First-principles data

When Ba2Si5N8 (R3m) is calculated with HSE06, the calculated E_g (direct) is 3.51 eV. Experimentally, Ba2Si5N8 (Pmn21) has an optical gap of 3.98 eV (approximate).
We ran r2SCAN on FSeTl3 (P21/m, monoclinic) and found that its heat of formation is -1.00 eV per atom.
We ran r2SCAN+rVV10 on rubidium gadolinium fluoride (Rb3GdF6) (P21/c, monoclinic) (remark: the magnetic order is undecided) and found that its net magnetization is 0.70 μ_B/atom.
We ran r2SCAN on MgO12S3Zn2 (I-4, tetragonal) and found that its heat of formation is -1.72 eV per atom.